## C (space group #227), substitutional Pt atom (PtC), charge -1, spin 3/2, about Td symmetry, nucleus: C with 4 C at 1.52 to 1.55 Å, 3.94 Å from the atom with the most spin, mean of 12 alike
HSE results
smallest-magnitude principal value of the ¹³C hyperfine tensor: 12.3 MHz
principal ¹³C hyperfine coupling constant of intermediate magnitude: 12.3 MHz
A(¹³C) principal value (largest in magnitude): 15.8 MHz
core contribution to A_iso(¹³C): -0.89 MHz

## 4H-SiC, Si-site Os (OsSi), 4H polytype, charge +1, spin 1/2, on the quasi-cubic site of Si, about Cs symmetry, nucleus: C with 4 Si at 1.87 to 1.89 Å, 4.38 Å from the atom with the most spin, mean of 2 alike
HSE results
smallest-magnitude principal value of the ¹³C hyperfine tensor: 1.26 MHz
principal ¹³C hyperfine coupling constant of intermediate magnitude: 1.36 MHz
A(¹³C) principal value (largest in magnitude): 3.92 MHz
core contribution to A_iso(¹³C): -0.77 MHz